DFT results

At the HSE06+D3 level, SO2 (space group Cc) shows a theoretical energy band gap of 4.47 eV.
According to HSE03, intermetallic Ti2GaAl3 (space group R-3m) (on the lattice of Hf2GaAl3) has a theoretical energy band gap of 0.00 eV.
At the GGA-PBEsol level, intermetallic Pd3Au3In2 (space group Pmmm) (-1.5% uniaxial strain along [001], other dimensions held) shows a theoretical energy band gap of 0.00 eV.
According to rev-vdW-DF2, 2H-NbS2 (space group P63/mmc) (+0.75% uniaxial strain along [1-100]) has a theoretical energy band gap of 0.00 eV. Measurements on unstrained NbS2 (2H, P63/mmc) find a band gap of 0 eV (a metal, no gap).
At the rVV10 level, C4H12Si (space group Pnma) (at 6 GPa) shows a theoretical energy band gap of 6.38 eV.
At the LDA (VWN) level, UPdBi2 (space group P4/nmm) shows a theoretical energy band gap of 0.00 eV.
According to HSE, intermetallic Sc4Hf2TlIn (space group P4/mmm) (-0.75% biaxial strain in the (001) plane) has a theoretical energy band gap of 0.00 eV.
At the HSE03 level, TiZr2Se3Te3 (space group P3m1) (at 3 GPa) shows a theoretical energy band gap of 0.00 eV.